Simulation summary

B_i point defect near the interface of a-Al2O3 on a-InGaZn4O7 (d = 1.2 Å from interface 1 into a-InGaZn4O7, bonding: 3 O (q = +3), 3 O (q = +1)) was studied in HSE06 (remark: one site in one model; shallow levels aren't counted; its depth differs with its charge), where its charge state stable throughout the band gap of amorphous InGaZn4O7 equals 3 e. Within r2SCAN, a regular Zn atom (as a self-trapping site) near the interface of amorphous HfO2 on amorphous InGaZn4O7 (at a depth of 6.8 Å in amorphous InGaZn4O7 from interface 1, 4-fold coordinated by O) (remark: one site in one model; shallow levels aren't counted) is found to have a charge state stable throughout the band gap of amorphous InGaZn4O7 of 0.00 e.